Task: estimate the r²SCAN+rVV10 result for ilmenite CdSnO3 (stress-free, space group R-3) (remark: not checked against measurements; the ilmenite-type cell's phonons weren't tested).
Answer: mean bond length of Cd 2.299 Å, effective coordination number of Cd 5.5, mean bond length of Sn 2.077 Å and effective coordination number of Sn 6

Q: What does r²SCAN+rVV10 give for the 180° DW on (11-20) in wurtzite-type CdSe (the armchair inversion boundary, at -3% biaxial strain across the polar axis)?
A: The mean bond length of Cd (inside a domain) is 2.617 Å, the mean bond length of Cd (at the wall) is 2.616 Å and the mean bond length of Cd (at the moving wall's transition state) is 2.607 Å.